DFT results

compound & symmetry & functional & result \\
\hline
Ba6As2ON & P21/c & r²SCAN+rVV10 & Ba 5p electron count per atom (filled states) 5.9; occupied Ba 5p band center relative to the Fermi level -14.58 eV; As 4s electron count per atom (filled states) 1.8; occupied As 4s band center relative to the Fermi level -10.60 eV; As 4p electron count per atom (filled states) 4.7; occupied As 4p band center relative to the Fermi level -2.68 eV \\
AgAuBr4 & C2/c & r²SCAN+rVV10 & EFG V$_{zz}$ (Ag) -4.52 ×10²¹ V/m²; EFG asymmetry parameter η at the Ag site 0.16 \\
K$_{3}$Ca$_{2}$PaTe$_{6}$ & C2/m, monoclinic & r²SCAN+rVV10 & K 3p electron count per atom (filled states) 6.0; occupied K 3p band center relative to the valence band maximum -13.28 eV; Pa 6d electron count per atom (filled states) 2.8; Pa 5f electron count per atom (filled states) 1.7; occupied Pa 5f band center relative to the valence band maximum -0.54 eV; Te 5s electron count per atom (filled states) 1.8 \\
ScAgSn & P-62m & r2SCAN & CIELAB lightness L* 76; CIELAB a* (+ red, − green) 2; colour coordinate b* -1; C* value in CIELAB color space 2 \\